Simulation summary

crystal; system; theory; remark; ε(0/-1) − E_VBM, a-Hf0.5Zr0.5O2 [eV]
O_i near the a-Hf0.5Zr0.5O2/a-SiO2 interface; distance to interface 1 = 1.2 Å, in a-Hf0.5Zr0.5O2, CN(Zr) = 3 at q = +1, CN(Zr) = 3 at q = -2; HISS; "one site in one model; a metastable level in HSE06; includes a wider rearrangement of the stack; the defect moves or rebonds away from this site; not converged with the cell's size; the same calculation in HSE06 missed its lab check"; 2.37